{"compound": "β-trilithium nitride", "space_group": "P6₃/mmc, No. 194", "method": "AFQMC on cohesion (with the RPA's size correction)", "E_coh (AFQMC) [eV atom⁻¹]": 2.90, "relative correlation contribution to the cohesive energy [%]": 50}
{"compound": "Y2Cu9Al8", "space_group": "R-3m", "method": "r2SCAN", "volume per atom [A^3/atom]": 14.7}
{"compound": "PdTlBr₃", "space_group": "R3̄c, No. 167", "method": "r2SCAN+rVV10", "formation energy [eV atom⁻¹]": -0.62}
{"compound": "Ge₃N₄ (germanium(IV) nitride)", "space_group": "C2/m, No. 12", "method": "r2SCAN", "net magnetic moment μ [μB per atom]": 0.00}